Calculated properties

At the DFT-r2SCAN level, Ni4SnSiO8 (F-43m) shows an average volume per atom of 10 Å³ per atom.

According to DFT-PBEsol, InCo3N (Pm-3m) has an average volume per atom of 11 Å³ per atom.

According to DFT-r2SCAN, the (110) surface of CsVCl6 (F-43m) (7.1 Å film) has an E_vac − E_VBM of 7.4 eV.

At the DFT-r2SCAN level, neutral Vac_{Al} (9-fold site) in Y3Ru2Al9 (Immm) (42 atoms/cell) shows an average outward relaxation of the first-neighbor shell around the defect of -0.009 Å and a max. displacement of host atoms of 0.254 Å.

At the SCAN+rVV10 level, Ru_{Fe} in jacobsite (MnFe2O4) (1 of 8 replaced) (remark: doubtful: it includes the strain energy of another functional's geometry) shows an energy of substitution of 1.0 eV.

At the LAK level, Ta_{Ti} (site 2 of 3) in HfTi3O8 (Cm) (1 of 9 replaced) shows a calculated max. energy gap near EF of 3.073 eV and a calculated electronic gap between occupied and empty levels of 0.000 eV.

According to HISS+SOC, LaY4Ag (P4/mmm) has a DOS within ~0.2 eV of EF of 1.197 states/eV per atom.

At the DFT-r2SCAN level, TiNb2V (F-43m) (remark: doubtful: a missing or small moment may come from starting with too little spin, or none) shows an average electron speed at the Fermi level of 3.589 10⁵ m/s.